harmonic transition-state theory on RPBE//rev-vdW-DF2 predicts that CH3C(C)CHCCH2* → CH3C(C)CH* + CH2C* on Ru(0001) has a log10 of the forward rate coefficient in s⁻¹ at 200 °C of 6.3, a log10 of the forward rate coefficient in s⁻¹ at 300 °C of 7.6, a log10 of the forward rate coefficient in s⁻¹ at 400 °C of 8.4 and a log10(k_rev/s⁻¹) at 300 °C, per site at unit coverages of 4.9.

harmonic transition-state theory on optB88-vdW//rev-vdW-DF2 gives F-precovered Mo(321) (10.8 × 10¹⁴ F cm⁻²): H2* → 2 H* (simulation cell of 1.11 nm² in the surface plane) (remark: the same calculation in rev-vdW-DF2 missed its lab check on clean surfaces' barriers) a log10 of the forward rate coefficient in s⁻¹ at 200 °C of 5.2, a log10 of the forward rate coefficient in s⁻¹ at 300 °C of 6.0, a log10 of the forward rate coefficient in s⁻¹ at 400 °C of 6.6, a log10(k_rev/s⁻¹) at 300 °C, per site at unit coverages of 6.3 and a log10 of the reactive sticking probability at 300 °C, assuming no blocking by the layer of -5.6.